First-principles data

With GGA-PBEsol, we obtain for Ag substituting for Au in Mg2AuSn (P4/mmm) (1 in 8) a density of states within about 0.4 eV of the Fermi level of 0.341 states/eV per atom.
With r²SCAN, we obtain for lithium substituting for gold (LiAu) in AuCo₂Sc₅ (Fmmm, #69) (1 in 4) a density of states within about 0.4 eV of the Fermi level of 0.958 states/eV per atom.
Calculations on palladium substituting for iridium (PdIr) in pyrite iridium dioxide (1 in 16) with r²SCAN+SOC yield a density of states within about 0.4 eV of the Fermi level of 0.575 states/eV per atom.
With r²SCAN+rVV10, we obtain for Ru substituting for Ir in VMnIr2 (P4/mmm) (1 in 16) (remark: doubtful) a density of states within about 0.4 eV of the Fermi level of 0.832 states/eV per atom, a spin polarisation near the Fermi level of -38.26 %, a net spin moment of the cell of 15.71 μB and a largest spin moment on one atom of 3.228 μB.
Calculations on Co₄In₃Ru (P4/mmm, #123) with BEEF-vdW yield a density of states within about 0.4 eV of the Fermi level of 0.873 states/eV per atom, a spin polarisation near the Fermi level of -23.08 % and a largest spin moment on one atom of 1.495 μB.
With TM, we obtain for a neutral vacant ruthenium site (VRu) in Ru₃Ta (P6₃/mmc, #194) (24-atom cell) a density of states within about 0.4 eV of the Fermi level of 1.101 states/eV per atom.
With r²SCAN, we obtain for a neutral vacant iridium site (VIr) in Co₂IrNi (I4̄m2, #119) (32-atom cell) a density of states within about 0.4 eV of the Fermi level of 0.830 states/eV per atom, a spin polarisation near the Fermi level of -51.94 %, a net spin moment of the cell of 43.88 μB and a largest spin moment on one atom of 2.138 μB.
Calculations on a neutral vacant gallium site (VGa) in Ga₂NTi₃ (P4₁32, #213) (24-atom cell) with GGA-PBEsol yield a density of states within about 0.4 eV of the Fermi level of 0.830 states/eV per atom.
With GGA-PBEsol, we obtain for Hf₆Sb₂V (P6̄2m, #189) a density of states within about 0.4 eV of the Fermi level of 0.765 states/eV per atom, a shear modulus (Hill average) of 45.30 GPa, a Young's modulus (Hill average) of 121.0 GPa, an elastic constant C11 of 173.0 GPa, an elastic constant C12 of 124.2 GPa and an elastic constant C13 of 88.44 GPa.
Calculations on chromium substituting for nickel (CrNi) in delta-Al₃Ni₂ (1 in 12) with HSE12s yield a density of states within about 0.4 eV of the Fermi level of 0.228 states/eV per atom, a spin polarisation near the Fermi level of 0.45 %, a net spin moment of the cell of 4.046 μB and a largest spin moment on one atom of 3.638 μB.
With rev-vdW-DF2, we obtain for lithium substituting for silicon (LiSi) in NbPdSi (Pnma, #62) (12.5% Li) a density of states within about 0.4 eV of the Fermi level of 0.546 states/eV per atom.
Calculations on cadmium substituting for indium (CdIn) (site 1 of 2) in In₃PdPt₁₂ (P4/mmm, #123) (1 in 6) with SCAN+rVV10 yield a density of states within about 0.4 eV of the Fermi level of 0.800 states/eV per atom.
With BEEF-vdW, we obtain for bismuth substituting for molybdenum (BiMo) (site 1 of 2) in Mo₂S₈TaZr (Pmm2, #25) (1 in 4) a density of states within about 0.4 eV of the Fermi level of 0.496 states/eV per atom.
With HSE, we obtain for Nb₃S₈W (Cm, #8) a density of states within about 0.4 eV of the Fermi level of 0.477 states/eV per atom.
Calculations on Ag₂HfS₆Ti₂ (P3̄1m, #162) with GGA-PBEsol yield a density of states within about 0.4 eV of the Fermi level of 0.534 states/eV per atom.
Calculations on sodium substituting for titanium (NaTi) (site 2 of 2) in D024 Pd₃Ti (P6₃/mmc, #194) (1 in 12) with r²SCAN (remark: doubtful: the average over energy may be far from the value at the Fermi level itself, and can even change the other way) yield a density of states within about 0.4 eV of the Fermi level of 0.301 states/eV per atom.
Calculations on chlorine substituting for phosphorus (ClP) in rock salt indium(III) phosphide (1 in 16) with BLYP yield a density of states within about 0.4 eV of the Fermi level of 0.459 states/eV per atom.
With HSE, we obtain for Al₄Cu₇PtRu₂ (Amm2, #38) a density of states within about 0.4 eV of the Fermi level of 0.440 states/eV per atom.
Calculations on Sb substituting for Al in gamma′-Ni3Al (Pm-3m) (1 in 8) with HSE yield a density of states within about 0.4 eV of the Fermi level of 0.223 states/eV per atom, a spin polarisation near the Fermi level of 15.08 % and a largest spin moment on one atom of 0.583 μB.
With HSE, we obtain for cadmium substituting for zinc (CdZn) in AsCuZn (F4̄3m, #216) (1 in 8) a density of states within about 0.4 eV of the Fermi level of 0.184 states/eV per atom.
Calculations on phosphorus substituting for selenium (PSe) (site 1 of 5) in Se₅TaTe₃W₃ (P3m1, #156) (1 in 15) with rVV10 yield a density of states within about 0.4 eV of the Fermi level of 0.366 states/eV per atom.
Calculations on Nb substituting for W (next to 1 Ge and 9 Si) in W3MoGeSi7 (Imm2) (1 in 9) with HSE12s yield a density of states within about 0.4 eV of the Fermi level of 0.142 states/eV per atom.
Calculations on C substituting for O (site 3 of 3) in KBa3Nb4O12 (P4/mmm) (1 in 24) with r²SCAN yield a density of states within about 0.4 eV of the Fermi level of 0.191 states/eV per atom.
With HSEsol, we obtain for hafnium substituting for platinum (HfPt) in CoPt₃ (Pm3̄m, #221) (1 in 24) a density of states within about 0.4 eV of the Fermi level of 0.476 states/eV per atom, a spin polarisation near the Fermi level of -4.48 % and a largest spin moment on one atom of 2.486 μB.
Calculations on Ge₄Pd₃RhY₂ (C222, #21) with r²SCAN yield a density of states within about 0.4 eV of the Fermi level of 0.478 states/eV per atom.
Calculations on a neutral vacant antimony site (VSb) in Rh₈Sb₂Zr (Immm, #71) (33-atom cell) with r²SCAN+SOC yield a density of states within about 0.4 eV of the Fermi level of 0.876 states/eV per atom.
Calculations on orthorhombic PdTi martensite with optB86b-vdW yield a density of states within about 0.4 eV of the Fermi level of 1.214 states/eV per atom.
Calculations on Al₃Cu₈Ru (P3m1, #156) with r²SCAN yield a density of states within about 0.4 eV of the Fermi level of 0.346 states/eV per atom.
With r²SCAN+SOC, we obtain for CrPtPd6 (P4/mmm) a density of states within about 0.4 eV of the Fermi level of 1.252 states/eV per atom, a largest spin moment on one atom of 3.462 μB and a largest orbital moment on one atom, in size of 0.105 μB.
Calculations on a neutral Ru-on-Ag antisite in Ru6IrAg (P4/mmm) (32-atom cell) with r²SCAN yield a density of states within about 0.4 eV of the Fermi level of 1.085 states/eV per atom.
With DFT-LDA, we obtain for Al₈CuIrPt₂ (C222, #21) a density of states within about 0.4 eV of the Fermi level of 0.414 states/eV per atom.
With SOGGA11, we obtain for neutral interstitial nitrogen (Nᵢ) in In₅MgSe₈ (I4̄m2, #119) (28-atom cell) a density of states within about 0.4 eV of the Fermi level of 0.129 states/eV per atom.